Computed values

At the PET-MAD-S 1.6 (machine-learned potential) level, ScGa$_{2}$BN$_{4}$ [P3m1] shows a formation energy of -0.76 eV atom⁻¹.

At the PET-OMAD-S (machine-learned potential) level, GeHfCSn [R3m] shows a formation energy of 0.31 eV atom⁻¹.

At the LDA level, Al$_{4}$PSb$_{3}$ [Pmm2] shows a formation energy of -0.27 eV atom⁻¹.

According to PBE, SnSeTe [P$\bar{3}$m1] (remark: doubtful: it includes the strain energy of another functional's geometry) has a formation energy of -0.10 eV atom⁻¹.

At the rev-vdW-DF2 level, Ge$_{6}$Sn$_{2}$Se$_{7}$Te [Pm] (remark: doubtful: it includes the strain energy of another functional's geometry) shows a formation energy of -0.28 eV atom⁻¹.

According to r²SCAN, Rb$_{2}$NiF$_{6}$ (rubidium hexafluoronickelate(IV)) [Fm$\bar{3}$m] (remark: doubtful: it includes the strain energy of another functional's geometry) has a formation energy of -2.47 eV atom⁻¹.

At the PBEsol level, IrAg [Cmmm] shows a formation energy of 0.41 eV atom⁻¹.

At the LDA level, Cs$_{3}$ClBr$_{2}$ [P$\bar{6}$m2] shows a formation energy of -2.22 eV atom⁻¹.

According to PET-OMat-S (machine-learned potential), Pb$_{3}$Si$_{3}$N$_{8}$ [C2] has a formation energy of 0.10 eV atom⁻¹.

At the MACE-MPA-0 (machine-learned potential) level, Lu$_{2}$GaAlO$_{6}$ [R3] shows a formation energy of -3.10 eV atom⁻¹.

At the LAK level, MgCd$_{2}$Te$_{3}$ [P3m1] shows a formation energy of -0.74 eV atom⁻¹.

At the PW91 level, MoNbN$_{2}$ [P$\bar{6}$m2] (remark: doubtful: it includes the strain energy of another functional's geometry) shows a formation energy of -0.64 eV atom⁻¹.